{"formula": "CsV2P5O16", "sg": "Pc", "xc": "r2SCAN+U", "mean Bader charge (Cs) [e]": 0.94, "mean Bader charge (V) [e]": 2.09, "mean Bader charge (P) [e]": 3.88, "mean Bader charge (O) [e]": -1.53}
{"formula": "rhombohedral IrNa₆O₆", "sg": "R-3, rhombohedral", "xc": "r2SCAN", "mean Bader charge (Na) [e]": 0.86, "mean Bader charge (Ir) [e]": 2.21, "mean Bader charge (O) [e]": -1.23}
{"formula": "monoclinic Cl₆CuHgTl₂", "sg": "C2/m, monoclinic", "xc": "r2SCAN+U+rVV10", "mean Bader charge (Tl) [e]": 0.78, "mean Bader charge (Cu) [e]": 1.00, "mean Bader charge (Hg) [e]": 0.91, "mean Bader charge (Cl) [e]": -0.58}
{"formula": "CuZnGaSe3", "sg": "Cm", "xc": "r2SCAN", "mean Bader charge (Cu) [e]": 0.42, "mean Bader charge (Zn) [e]": 0.82, "mean Bader charge (Ga) [e]": 1.07, "mean Bader charge (Se) [e]": -0.77}
{"formula": "C14H10N2O4PtS4", "sg": "P-1", "xc": "r2SCAN+rVV10", "mean Bader charge (N) [e]": -1.38, "mean Bader charge (H) [e]": 0.22, "mean Bader charge (Pt) [e]": 0.25, "mean Bader charge (C) [e]": 0.39, "mean Bader charge (O) [e]": -1.19, "mean Bader charge (S) [e]": -0.09}
{"formula": "Rb2LaF6", "sg": "P-62m", "xc": "r2SCAN", "mean Bader charge (Rb) [e]": 0.91, "mean Bader charge (La) [e]": 2.37, "mean Bader charge (F) [e]": -0.70}
{"formula": "V2Si2O7", "sg": "Fd-3m", "xc": "r2SCAN+U", "mean Bader charge (V) [e]": 1.97, "mean Bader charge (Si) [e]": 3.35, "mean Bader charge (O) [e]": -1.52}
{"formula": "tetragonal B₄CaRh₄", "sg": "P4₂/n, tetragonal", "xc": "r2SCAN", "mean Bader charge (Ca) [e]": 1.46, "mean Bader charge (Rh) [e]": -0.34, "mean Bader charge (B) [e]": -0.02}